Computed values

Formula  Symmetry  System  Method  Distance from the Li atom to its nearest neighbour, Ga (charge +4) [Å]  Displacement of the Li atom from the lattice site (charge +4) [Å]  Distance from the Li atom to its nearest neighbour, P (charge -1) [Å]  Displacement of the Li atom from the lattice site (charge -1) [Å]  Distance from the Li atom to its nearest neighbour, P (charge -2) [Å]  Displacement of the Li atom from the lattice site (charge -2) [Å]
GaAl3P4  P-43m  Li on Al's site, an ordered alloy  r²SCAN  2.44  2.42  2.36  0.07  2.38  0.00